tetragonal Ga₂Sc₃In₂P₇ (I4mm) by hybrid DFT (HSE06) -> calculated band gap E_g 0.0 eV
L12 Ni₃Si by MACE-MPA-0 (machine-learned potential) -> incompressibility 210 GPa
MnFe2Pt (I-4m2) by PBEsol+DMFT (remark: not the ground state) -> calculated band gap E_g 0.0 eV
Sr5Ag (P4/mmm), +2% biaxial strain in the (100) plane by DFT-PBEsol -> average DOS within approximately ±0.2 eV of the Fermi level 1.012 states/eV per atom, average in-plane stress (σ_xx + σ_yy)/2 (tensile > 0) 0.780 GPa
tetragonal Au₂SrBaS₂Cl₂ (P4mm) by DFT-PBEsol -> average electron effective mass 0.30 mₑ
rhombohedral In₂CdSiO₆ (R3), R3 ordering, 38% unlike pairs by SevenNet-0 (machine-learned potential) -> formation energy per atom -1.7 eV per atom
monoclinic Ni₅Pd₄CoFe (Cm), under biaxial strain of +1.5% in the (001) plane by DFT (r2SCAN) -> average DOS within approximately ±0.4 eV of the Fermi level 0.843 states/eV per atom, spin polarisation of the electronic states near the Fermi level -66.90 %, largest atomic spin magnetic moment 3.288 μ_B, energy relative to the unstrained structure 4.380 meV/atom, average in-plane stress (σ_xx + σ_yy)/2 (tensile > 0) 3.591 GPa
hexagonal ZnCN₂ (P6₃/mmc) by DFT (r2SCAN) -> isotropic shear modulus μ (Hill approximation) 30.37 GPa, VRH Young's modulus 84.28 GPa, C11 159.9 GPa, C12 73.34 GPa, C13 83.77 GPa
tetragonal ZrGd₃O (P4̄m2) by DFT (r2SCAN) -> mean atomic volume 24 A^3/atom
CoMn2TiO6 (R3) by OFR2 (remark: doubtful: it includes the strain energy of another functional's geometry) -> formation energy per atom -2.1 eV per atom
cubic ZnRu₂W (Fm3̄m) by DFT (r2SCAN) -> average DOS within approximately ±0.2 eV of the Fermi level 0.119 states/eV per atom, isotropic shear modulus μ (Hill approximation) 128.6 GPa, VRH Young's modulus 334.6 GPa, C11 425.1 GPa, C12 208.6 GPa, C44 144.2 GPa
monoclinic Hg₂Cs₂Br₂I₃Cl (Pm), uniaxial strain ε = +1.6% along [001] by hybrid DFT (HSE06) (remark: doubtful: it relaxed to a cell whose proportions differ from the given one's by over 8%) -> calculated band gap E_g 3.3 eV
monoclinic Ni₄Ir₃ (C2/m) by DFT-PBEsol -> mean atomic volume 12 A^3/atom
monoclinic Mg₃Sr₂BaO₆ (C2), shear strain of +1.5% between the [100] and [010] directions by DFT (r2SCAN) -> hole conductivity effective mass (directional harmonic mean) 2.899 mₑ, energy relative to the unstrained structure 0.469 meV/atom, shear stress σ_s 0.633 GPa
tetragonal Pt₂FeTa (I4/mmm), up-up-down spin configuration by DFT-PBEsol -> average DOS within approximately ±0.4 eV of the Fermi level 0.704 states/eV per atom, spin polarisation of the electronic states near the Fermi level -13.09 %, largest atomic spin magnetic moment 2.241 μ_B, total energy with respect to the ferromagnetically initialised state 88.81 meV per Fe atom
Cu2ZnGeS3Te (Cm), P1 order with 50% unlike pairs by hybrid DFT (HSE06) -> calculated band gap E_g 1.2 eV